{"compound": "ordered In0.25Al0.75P", "space_group": "P-43m", "system": "antimony at the aluminum position, an ordered alloy, in the growth that favours it most, with chemical potentials relative to the elements of 0 eV for Sb and -1.49 eV for Al", "method": "r²SCAN with HSE06 band edges", "remark": "not checked against measurements", "formation energy with Fermi level at valence band top (charge +2) [eV]": -0.69, "formation energy with Fermi level at valence band top (charge +1) [eV]": 0.39, "formation energy with Fermi level at valence band top (charge 0) [eV]": 1.94, "formation energy with Fermi level at valence band top (charge -1) [eV]": 4.30, "formation energy with Fermi level in mid gap [eV]": 1.59}
{"compound": "orthorhombic SrBi2Ta2O9", "space_group": "Cmc2_1", "system": "chromium at the bismuth position, in the growth that favours it most, with chemical potentials relative to the elements of -4.26 eV for Cr and -1.5 eV for Bi", "method": "r²SCAN with HSE06 band edges", "remark": "not checked against measurements", "formation energy with Fermi level at valence band top (charge +3) [eV]": -3.96, "formation energy with Fermi level at valence band top (charge +2) [eV]": -1.95, "formation energy with Fermi level at valence band top (charge +1) [eV]": -0.19, "formation energy with Fermi level at valence band top (charge 0) [eV]": 1.69, "formation energy with Fermi level at valence band top (charge -1) [eV]": 4.82, "formation energy with Fermi level in mid gap [eV]": 1.69}